First-principles data

Within PET-OMat-S (machine-learned potential), Ti3GaB (space group Pm-3m) is found to have an enthalpy of formation of -0.43 eV per atom.

In experiments on MgTe (P63mc), the band gap is 3.49 eV (β, wurtzite, direct). Within DFT (r2SCAN), wurtzite MgTe (space group P6_3mc) is found to have a calculated band gap of 3.16 eV.

rhombohedral Ag2 Ge1 O6 Te1 (space group R3) was studied in DFT (r2SCAN) (remark: without LO-TO splitting), where its highest optical phonon frequency at Γ equals 682 cm⁻¹.

monoclinic Br4 Cl1 Ga2 I1 (space group Cm) was studied in HSE06+D3, where its calculated band gap equals 3.21 eV.

Within GFN1-xTB (tight binding), orthorhombic ordered Sn0.25Si0.75 (space group Pmmn) is found to have a lowest Γ-point phonon frequency excluding acoustic modes (imaginary reported as negative) of 57.55 cm⁻¹.

trigonal F6 Fe1 In1 Sr1 (space group P3m1) (at the lattice parameters of BaInFeF6) was studied in DFT-PBEsol (remark: without LO-TO splitting), where its highest optical phonon frequency at Γ equals 478 cm⁻¹.

Sb3GaS4Te2 (space group Cm) was studied in SevenNet-0 (machine-learned potential), where its enthalpy of formation equals -0.21 eV per atom.

monoclinic Ge2 S3 Se1 Sn2 (space group Cm) ((001)-plane biaxial strain: -2%) was studied in DFT-PBEsol, where its lattice parameter a equals 13.03 angstrom, its b equals 3.870 angstrom, its lattice parameter c equals 7.073 angstrom, its mass density equals 5.302 g/cm3, its ⟨d_NN⟩ equals 2.643 angstrom and its shortest Ge–neighbor distance in the first coordination shell equals 2.502 angstrom.

Within DFT (r2SCAN), hexagonal Lu (space group P6_3/mmc) ((11-20)-plane biaxial strain: +1%) is found to have a density of states within about 0.2 eV of the Fermi energy of 1.688 states/eV per atom, an average Fermi velocity of 2.953 10⁵ m/s, a direction-averaged Drude plasma frequency of 4.012 eV, a (ρλ)_avg over directions of 10.21 10⁻¹⁶ Ω m², a strain-induced change in total energy of 1.988 meV per atom and an average in-plane stress (tensile positive) of 0.976 GPa.

Cd3Be3S2Se4 (space group P3m1) was studied in PET-OMat-S (machine-learned potential) (remark: without LO-TO splitting), where its highest optical phonon frequency at Γ equals 581 cm⁻¹.

SrNiTeO6 (space group P312) was studied in DFT-PBEsol, where its calculated band gap equals 1.14 eV.

Ga2B4As3Sb3 (space group P3m1) was studied in MACE-MPA-0 (machine-learned potential), where its V/N equals 19.4 Å3/atom.

cubic Cl6 Cs1 V1 (space group F-43m) was studied in DFT-PBEsol (remark: doubtful), where its reciprocal of the direction-averaged inverse hole effective mass equals 2.087 m_e.

Within LAK, tetragonal Al4 Ca1 (space group I4/mmm) is found to have a V/N of 20.9 Å3/atom.

Within DFT-PBEsol, BaSrH3Cl (space group C2/m) is found to have a V/N of 17.9 Å3/atom.

Within optB88-vdW, orthorhombic Pd5 Ta1 (space group Cmmm) ((010)-plane biaxial strain: +2.4%) is found to have a density of states within about 0.2 eV of the Fermi energy of 0.541 states/eV per atom.